First-principles data

## mercuric sulfate(100) [Pmn21], d_slab = 16.4 Å
PBE results
remark: doubtful: it includes the strain energy of another functional's geometry
E_surf: 0.23 J m⁻²

## TiGeO4 [Cmmm], (010) surface, 9.6 Å film
PBE+U results
remark: doubtful: it includes the strain energy of another functional's geometry
E_surf: 1.08 J m⁻²

## CuPt-type In0.5Al0.5P(11-20), d_slab = 8.0 Å
PBE+D3(BJ) results
remark: doubtful: it includes the strain energy of another functional's geometry
E_surf: 0.91 J m⁻²

## wurtzite MgTe [P63mc], (10-10) surface, 11.9 Å film
SCAN results
remark: doubtful: it includes the strain energy of another functional's geometry
E_surf: 0.36 J m⁻²

## rutile tin dioxide(001), d_slab = 4.8 Å
PBE+D3(BJ) results
remark: doubtful: it includes the strain energy of another functional's geometry
E_surf: 2.26 J m⁻²

## SiWO4 [Cmmm], (100) surface, 9.5 Å film
LDA results
remark: doubtful: it includes the strain energy of another functional's geometry
E_surf: 2.12 J m⁻²

## zirconium nitride(10-10) [P63/mmc], d_slab = 11.0 Å
LDA results
E_surf: 2.62 J m⁻²

## PdCoO2 delafossite(11-20), d_slab = 4.2 Å
PBEsol results
E_surf: 1.73 J m⁻²

## ordered Ba0.5Ca0.5(110) [Pm-3m], d_slab = 16.4 Å
PET-OMat-S (machine-learned potential) results
E_surf: 0.24 J m⁻²

## ordered TaAs0.5P0.5(100) [Imm2], d_slab = 5.1 Å
PBE results
E_surf: 2.41 J m⁻²

## ordered W0.5Mo0.5(010) [Cmmm], d_slab = 11.2 Å
PW91 results
remark: doubtful: it includes the strain energy of another functional's geometry
E_surf: 2.94 J m⁻²

## CuPt-ordered Al0.5Ga0.5As(11-20), d_slab = 10.0 Å
PBEsol results
E_surf: 0.76 J m⁻²